Within HISS + one-dimensional multiphonon theory with HSE06 coupling, Se on O's site in monoclinic HfO2 [P21/c] (on the O site with 4 Hf neighbours at a mean 2.20 Å, net spin 0 μB at charge +4 and 1 μB at charge +3, in a metastable form at charge +3) (remark: it has rearranged away from the named sites; one charge is never the lowest (negative U); an unsure charge correction; the host also self-traps holes; the repulsion is overstated; depends on where the coupling is taken; such values missed their lab check badly, and real capture can be far faster) is found to have a hole trapping cross-section at 300 K, direct multiphonon mechanism, trap charge +3 before capture of 1.5e-23 cm².
A S atom occupying a N lattice site (S_N) in β-Si3N4 (on N bonded to 3 Si at 1.74 Å on average, magnetization 0 μB per cell at charge -1 and 1 μB per cell at charge -2, not the lowest-energy form at charge -1) was studied in HSE06 + one-dimensional multiphonon theory (remark: it has rearranged away from the named sites; one charge is never the lowest (negative U); from an extrapolated curve; such values missed their lab check badly, and real capture can be far faster), where its direct multiphonon electron capture cross-section at 300 K, charge state -1 equals 2.5e-17 cm², its direct multiphonon electron capture cross-section at 150 K, charge state -1 equals 3.7e-18 cm², its direct multiphonon electron capture cross-section at 450 K, charge state -1 equals 5.6e-17 cm², its electron capture coefficient Cn at 300 K by direct multiphonon capture, initial charge state -1 equals 3.4e-10 cm³/s and its thermal activation energy of σn near 300 K, electron capture at q = -1 equals 0.06 eV.
Rh on Si's site in 4H-SiC [P63mc] (on the hexagonal site of Si, net spin 2 μB at charge -1 and 3 μB at charge -2) was studied in HSE06 + one-dimensional multiphonon theory (remark: such values missed their lab check badly, and real capture can be far faster), where its direct multiphonon electron capture cross-section at 300 K, charge state -1 equals 2.7e-17 cm², its direct multiphonon electron capture cross-section at 150 K, charge state -1 equals 7.6e-18 cm², its direct multiphonon electron capture cross-section at 450 K, charge state -1 equals 4.9e-17 cm², its electron capture coefficient Cn at 300 K by direct multiphonon capture, initial charge state -1 equals 5.4e-10 cm³/s and its thermal activation energy of σn near 300 K, electron capture at q = -1 equals 0.04 eV.
Li on Zn's site next to a vacancy of In in InGaZnO4 [P2/m] (with its cations ordered, on the In site with 6 O neighbours at a mean 2.19 Å, net spin 1 μB at charge -1 and 2 μB at charge -2, in a metastable form at charge -1) was studied in HSE06 + one-dimensional multiphonon theory (remark: may be a broken-symmetry spin state; one charge is never the lowest (negative U); from an extrapolated curve; near or past the s-wave limit, so it only shows fast capture; such values missed their lab check badly, and real capture can be far faster), where its hole trapping cross-section at 300 K, direct multiphonon mechanism, trap charge -2 before capture equals 2e-12 cm², its hole trapping cross-section at 150 K, direct multiphonon mechanism, trap charge -2 before capture equals 4.2e-12 cm², its hole trapping cross-section at 450 K, direct multiphonon mechanism, trap charge -2 before capture equals 1.2e-12 cm², its direct multiphonon rate coefficient for hole capture at T = 300 K into the defect with initial charge q = -2 equals 1.6e-05 cm³/s and its thermal activation energy of σp near 300 K, hole capture by the defect in charge state -2 equals -0.03 eV.